First-principles data

* copper chromium sulfide Cu2CrS4, 2D form: HISS ionization energy 6.29 eV
* HgZn2S3 [P3m1], (11-20) surface, 5.8 Å film: LDA ionization energy 5.88 eV
* indium gallium arsenide InGaAs2 [#115], (100) facet, 18.7 Å slab: mBEEF ionization energy 5.17 eV
* In2HfO5, (001) film, about 11 Å thick (on the ordered crystal's own axes): TASK ionization energy 6.16 eV
* potassium lithium copper chloride KLiCu2Cl4 [#23], (010) facet, 11.0 Å slab: r²SCAN ionization energy 5.65 eV
* RbCaCO3F (11-20) surface [#187], 10.2 Å slab: PBEsol ionization energy 5.58 eV
* Al5P2As3 [C2], (100) surface, 4.4 Å film: LDA ionization energy 4.86 eV
* trigonal Li2ZrF6 (10-10) surface, 12.9 Å slab: HSE06 ionization energy 10.44 eV
* Ga5N2P3 (100) surface [#44], 5.4 Å slab: r²SCAN+D3(BJ) ionization energy 5.38 eV
* ZrTeS4 [#10], 2D form, thickness 1 layer: EV93 ionization energy 5.63 eV
* sodium carbide NaC [#71], (010) facet, 8.1 Å slab: HLE17 ionization energy 6.34 eV
* LiPF6 (001) surface [#225], 14.6 Å slab: PBEsol ionization energy 9.71 eV
* potassium osmium bromide K2OsBr6 [#12], (110) facet, 11.7 Å slab: HSE06 ionization energy 6.21 eV
* indium rhodium bromide InRhBr6 [#5], 2D form, thickness 1 layer: rev-vdW-DF2 ionization energy 6.69 eV
* BaBi2F12 [P-1], sheet, 1 layer: r²SCAN+D3(BJ) ionization energy 11.09 eV
* Sn2NiF6, sheet: HSE12 ionization energy 8.03 eV